{"compound": "VZnC", "space_group": "P4/mmm", "method": "r2SCAN meta-GGA", "density [g cm⁻³]": 6.25, "formation energy ΔEcp relative to the most competing phases [meV atom⁻¹]": 387, "cohesive energy [eV per atom]": 4.60, "N(EF) [per eV per atom]": 0.42}
{"compound": "rhombohedral Li3B4O6N", "space_group": "R3", "method": "r2SCAN meta-GGA", "density [g cm⁻³]": 3.03, "formation energy ΔEcp relative to the most competing phases [meV atom⁻¹]": 138, "cohesive energy [eV per atom]": 5.92}
{"compound": "PtSiO4", "space_group": "Pnc2", "method": "r2SCAN meta-GGA", "density [g cm⁻³]": 8.68, "formation energy ΔEcp relative to the most competing phases [meV atom⁻¹]": 169, "cohesive energy [eV per atom]": 5.27}
{"compound": "CuSiO3", "space_group": "C2/c", "method": "r2SCAN+U", "density [g cm⁻³]": 4.50, "formation energy ΔEcp relative to the most competing phases [meV atom⁻¹]": 83}